Simulation summary

At the rev-vdW-DF2 on r²SCAN+rVV10 geometries level, the reaction Si-CH3 + H2S → Si-SH + CH4 of one molecule with one Si-CH3 bond in a-SiC:H with 42 at.% H (modeled as Si40C44H60) (at a representative 1.86 Å Si–C bond, with the attacked Si coordinated by 4 C, and the leaving C by 3 H and 1 Si at 107°, 113° and 114° to that bond) (remark: the same calculation in r2SCAN+rVV10 missed its lab check on reaction energies; the glass is a bond-switching model) shows an E(reacted glass) + E(gas-phase by-product) − E(pristine glass) − E(gas-phase reactant) of -0.85 eV. According to rev-vdW-DF2, decomposition of surface-bound Ir(CH3C(O)CHC(CH2)O) to adsorbed Ir and adsorbed CH3C(O)CHC(CH2)O on iridium (100) (remark: this method puts whole depositions too far uphill) has a ΔE_r (each adsorbed species calculated separately) of 0.03 eV. According to PBE0-D3(BJ) on r²SCAN+rVV10 geometries, the reaction Si-N + HCl → Si-Cl + H-N of one molecule with one Si-N bond in Si2N2O in non-crystalline form (one 1.72 Å bond picked for low TS energy and forming Si–N–Si angles of 87° and 122°, with 1 O and 3 N on the attacked Si and 3 Si on the leaving N) (remark: the same calculation in r2SCAN+rVV10 missed its lab check on reaction energies; a learned potential made the glass; the attacked bond doesn't fully break) has an overall reaction energy from the free gas molecule and guest-free glass to the product (negative if downhill) of 0.03 eV. At the RPBE//r²SCAN+rVV10 level, the etch step (*Si)SiBr3 + Br2(g) → *SiBr + SiBr4(g) (Br2 breaking the last Si-Si back bond; once the site has reacted with 2 HBr) on Si(100)-(2×1), with one H on each dimer atom (1.18 nm² cell) (remark: not checked against measurements; may include the relief of strain in an etched pit) shows an overall reaction energy (isolated reactants to isolated products) of -2.96 eV. According to optB88-vdW//rev-vdW-DF2, the reaction Si3H8* → SiH3SiH2* + SiH3* on Ni/Si-terminated NiSi(111) precovered with 1.9 dmap per nm² (1.54 nm² cell, dmap: 1-dimethylamino-2-propoxide) (remark: not checked against measurements; an adsorbed state may be short-lived; it may split as it lands; the layer has a lower arrangement that the search missed) has a ΔE_r (each adsorbed species calculated separately) of -1.04 eV. According to rev-vdW-DF2, the reaction Al(CH3CH(CH2)CH3)3F* + RuF4* → Al(CH3CH(CH2)CH3)2F* + Ru(CH3CH(CH2)CH3)F4* on Al/Ru-terminated RuAl(110) (remark: this method puts whole depositions too far uphill) has a ΔE_r (each adsorbed species calculated separately) of -0.62 eV. According to r²SCAN on r²SCAN+rVV10 geometries, the reaction Si-O + H2S → Si-SH + H-O of one molecule with one Si-O bond in OH-containing amorphous SiO2 (OH/Si molar ratio 1/6, cell composition Si36O75H6) (attack at the Si of one SiO4 unit, 1.59 Å bond taken as typical, leaving O shared by 2 Si with a bridging angle of 172°) (remark: the same calculation in r2SCAN+rVV10 missed its lab check on reaction energies; the glass is a bond-switching model; the attacked bond doesn't fully break) has an overall reaction energy from the free gas molecule and guest-free glass to the product (negative if downhill) of 1.99 eV. According to RPBE//rev-vdW-DF2, the surface reaction Al(CH3)2Cl2_ads → Al(CH3)Cl2_ads + CH3_ads on NiAl(100), Al termination (remark: this method puts whole depositions too far uphill) has a ΔE_r (each adsorbed species calculated separately) of -0.89 eV. At the optB88-vdW//rev-vdW-DF2 level, the bond-breaking step that turns adsorbed CH3CCH into adsorbed CH2CCH plus hydrogen adatom on Hf/N-terminated HfN(100) (remark: not checked against measurements) shows a ΔE_r (each adsorbed species calculated separately) of -0.31 eV. At the RPBE//rev-vdW-DF2 level, H atom transfer from adsorbed CH3CHC to the Al-terminated Ni2Al3(10-11) surface, leaving CH2CHC* (remark: not checked against measurements) shows a ΔE_r (each adsorbed species calculated separately) of 0.11 eV. At the optB88-vdW//rev-vdW-DF2 level, the reaction MoI2* → MoI* + I* on Mo/Si-terminated tetragonal MoSi2(110) (remark: this method puts whole depositions too far uphill) shows a ΔE_r (each adsorbed species calculated separately) of 0.64 eV. At the RPBE//r²SCAN+rVV10 level, the etch step (*N)2SiCl2 + HF(g) → (*N)SiCl2F + *NH (HF breaking the Si-N back bond; once the site has reacted with 1 HCl; the site also has a dative bond to *NH2) on (0001) face of beta-Si3N4 bearing 6.0 chlorine atoms and 6.0 NH groups per square nanometer (supercell cross-section 1.50 nm²) (remark: not checked against measurements; other bonds change too) shows a relative energy of the product at the best site found (separated reactants as zero) of -2.28 eV. According to HSE06-D3(BJ)//r²SCAN+rVV10, the etch step (*Ge)Ge(OH)3 + HF(g) → *GeH + GeF(OH)3(g) (HF breaking the last Ge-Ge back bond; once the site has reacted with 2 H2O) on Ge(111), with one H on each top Ge atom (1.25 nm² cell) (remark: not checked against measurements; may include the relief of strain in an etched pit) has an overall reaction energy (isolated reactants to isolated products) of -0.17 eV, a ΔE_rxn from isolated reactants to adsorbed products (before desorption) of -0.65 eV and an energy required to desorb the volatile reaction product of 0.48 eV. According to rev-vdW-DF2//r²SCAN+rVV10, the etch step (*Ge)(*GeF)(*Si)SiF + F(g) → (*Ge)(*GeF)SiF2 + *Si• (F• breaking the Si-Si back bond) on Si0.5Ge0.5(100)(2×1) with one F per dimer atom (Si site with initial d(Si–F) = 1.59 Å, d(Si–Si) = 2.36 Å, d(Si–Ge) = 2.39, 2.47 Å, 1.22 nm² supercell) (remark: not checked against measurements; its electronic state is in doubt; one random arrangement of the alloy) has a product energy relative to the isolated reactants, at the most favourable site found of -3.90 eV. According to rev-vdW-DF2, scission of surface-bound Mo(PF3)6 into surface-bound Mo(PF3)5 and PF3 on Mo(110) predosed with O to 6.8 atoms/nm² (cell cross-section 1.75 nm^2) (remark: this method puts whole depositions too far uphill; a bond is so stretched that an adsorbate may be little more than its pieces) has a ΔE_r (each adsorbed species calculated separately) of -0.80 eV. According to rev-vdW-DF2//r²SCAN+rVV10, the reaction O-H* + MgCp2 → O-Mg(C5H5)* + CpH (first ligand exchange) on hydroxylated Al2O3(0001) of the α phase, with 5.1 terminal and 5.1 bridging OH groups per nm² (slab area 1.37 nm² per cell) (remark: not checked against measurements; other bonds change too) has an overall reaction energy ΔE (isolated reactants → isolated products) of -0.98 eV, an E(adsorbed products before desorption) − E(separated reactants) of -1.68 eV and an energy change on desorption of the product molecule (adsorbed → gas) of 0.69 eV. According to rev-vdW-DF2 on r²SCAN+rVV10 geometries, the reaction Si-O + H2 → Si-H + H-O of one molecule with one Si-O bond in Zn2SiO4 in non-crystalline form (lowest located in a site search for this bond type) (remark: the same calculation in r2SCAN+rVV10 missed its lab check on reaction energies; a learned potential made the glass; the search is unsure in glasses with a metal; reducing the cations instead may be far more favourable) has an overall reaction energy from the free gas molecule and guest-free glass to the product (negative if downhill) of 0.28 eV. According to RPBE//rev-vdW-DF2, the bond-breaking step that turns adsorbed CH3CH2CCHCHCHCH into adsorbed CH3CH2CCHCCHCH plus hydrogen adatom on Co/Si-terminated CoSi2(110) (remark: not checked against measurements) has a ΔE_r (each adsorbed species calculated separately) of -0.74 eV. According to rev-vdW-DF2, the reaction Al(CH3)2Br* → Al(CH3)2* + Br* on Al-terminated D023-ZrAl3(110) (remark: this method puts whole depositions too far uphill) has a ΔE_r (each adsorbed species calculated separately) of -0.03 eV. At the optB88-vdW//rev-vdW-DF2 level, Ta(CH3)(NH)Cl2* → Ta(CH3)Cl2* + NH* on the N-terminated ε-TaN(10-11) surface (remark: this method puts whole depositions too far uphill) shows a ΔE_r (each adsorbed species calculated separately) of 0.10 eV. At the r²SCAN on r²SCAN+rVV10 geometries level, the reaction B-O + H2 → B-H + H-O of one molecule with one B-O bond in borosilicate glass with four B to 15 Si (modelled as Si30B8O72) (at one 1.36 Å bond picked as typical, with the attacked B bonded to 3 O, and the leaving O to 1 B and 1 Si at an angle of 125° to the bond) (remark: the same calculation in r2SCAN+rVV10 missed its lab check on reaction energies; the glass is a bond-switching model; the attacked bond doesn't fully break) shows an overall reaction energy from the free gas molecule and guest-free glass to the product (negative if downhill) of 0.99 eV. According to optB88-vdW//rev-vdW-DF2, the reaction Si3H8* → SiH3SiH2* + SiH3* on Si-terminated NbSi2(10-12) precovered with 7.8 CH3 per nm² (1.53 nm² cell) (remark: not checked against measurements; the surface itself rearranges; it may split as it lands; the layer rearranges into a higher form than its reference, and a lower one may exist; may include a further rebuilding of the surface) has a ΔE_r (each adsorbed species calculated separately) of -0.10 eV. At the rev-vdW-DF2//r²SCAN+rVV10 level, the reaction C (second layer) + Si (top layer) → C (top layer) + Si (second layer) (direct exchange between the top two layers; the two bonded atoms swap places directly, with no adatom or vacancy to help) on clean Si(001)-(2×1) under +3.0% biaxial strain (periodic surface cell, 2.51 nm²) (remark: not checked against measurements; a bare dimer is flat rather than buckled in some state; on this stretched face a flat dimer may be lower; the reference surface relaxed to a lower form; the surface rearranged as it relaxed) shows a Δ_rE of -0.49 eV. At the r²SCAN on r²SCAN+rVV10 geometries level, the reaction Si-Si + HCl → Si-Cl + H-Si of one molecule with one Si-Si bond in silicon-rich hydrogenated amorphous silicon nitride (SiN:H) with 13% H (modelled as Si52N56H16) (at one 2.43 Å bond picked for a low transition state, with the attacked Si bonded to 1 H, 2 N and 1 Si, and the leaving Si to 3 N and 1 Si at angles of 91°, 98° and 145° to the bond) (remark: the same calculation in r2SCAN+rVV10 missed its lab check on reaction energies; the glass is a bond-switching model) shows an overall reaction energy from the free gas molecule and guest-free glass to the product (negative if downhill) of 0.01 eV. At the rev-vdW-DF2//r²SCAN+rVV10 level, the etch step (*O)2SiF2 + HF(g) + H2O(g) → (*O)SiF3 + *OH + H2O(g) (HF breaking the Si-O back bond, with H2O as the proton's relay; once the site has reacted with 1 HF) on a-SiO2 slab carrying 1.4 free OH per nm² of surface (central Si with r(Si–F) = 1.58, 1.58 Å and r(Si–O) = 1.59, 1.61 Å before reaction, scissile bond 1.61 Å, A_cell = 1.45 nm²) (remark: not checked against measurements; one patch of a glass that a learned potential made; one site of one small amorphous model; other bonds change too; the surface is metastable, as it has a lower form) shows an overall reaction energy (isolated reactants to isolated products) of -0.85 eV and an energy required to desorb the volatile reaction product of 0.55 eV. According to PBE0-D3(BJ) on r²SCAN+rVV10 geometries, the reaction C=C + HBr → C(Br)-CH of one molecule with one C=C bond in hydrogenated amorphous carbon (a-C:H, 36 at.% H, C96H54 cell) (at one 1.34 Å bond picked as typical, with the attacked C bonded to 1 H and 2 C, and the double bond's other C to 3 C at angles of 113° and 127° to the bond) (remark: the same calculation in r2SCAN+rVV10 missed its lab check on reaction energies; the glass is a bond-switching model) has an overall reaction energy from the free gas molecule and guest-free glass to the product (negative if downhill) of 0.41 eV. At the r²SCAN+rVV10 level, the reaction B-N + CH3OH → B-OCH3 + H-N of one molecule with one B-N bond in a-SiBCN (8 at.% H, Si28B24N54C8H10 supercell) (one scissile bond of 1.45 Å picked for a low-energy TS, attacked B centre bearing 3 N, departing N bearing 1 H and 2 B at 104° and 118° to the scissile bond) (remark: this method missed its lab check on reaction energies; the glass is a bond-switching model; this glass's gap and easiest reactions may be those of defects; the attacked bond doesn't fully break) shows an overall reaction energy from the free gas molecule and guest-free glass to the product (negative if downhill) of -2.29 eV. According to RPBE//rev-vdW-DF2, AlCl2I* → AlClI* + Cl* on θ-CuAl2(101) (Al/Cu-terminated) (remark: this method puts whole depositions too far uphill) has a ΔE_r (each adsorbed species calculated separately) of -0.02 eV. According to RPBE//rev-vdW-DF2, the bond scission of adsorbed CH3N(C)CH2CNC that gives CH3N(C)CHCNC* and H* on cobalt (0001) (remark: not checked against measurements) has a ΔE_r (each adsorbed species calculated separately) of -0.20 eV. According to r²SCAN+rVV10, the reaction N2H4 → NHNH2* + H* (dissociative adsorption) on bare monoclinic WO3(001) (1.08 nm² cell) (remark: not checked against measurements; charge probably enters the slab's conduction band, so it's sensitive to the k-mesh and method) has a reaction energy with the separated reactants as the zero of energy, to the product of -0.67 eV. According to r²SCAN+rVV10//rev-vdW-DF2, the elementary step CHCCHC* → CCHCC* + H* on the Si-terminated (210) surface of HfSi (cell with b < c < a) (remark: not checked against measurements) has a ΔE_r (each adsorbed species calculated separately) of 0.57 eV. At the r²SCAN+rVV10//rev-vdW-DF2 level, the reaction RhO(EtCp)* → RhO* + (EtCp)* on Rh(100) (remark: this method puts whole depositions too far uphill; a bond is so stretched that an adsorbate may be little more than its pieces) shows a ΔE_r (each adsorbed species calculated separately) of -0.31 eV.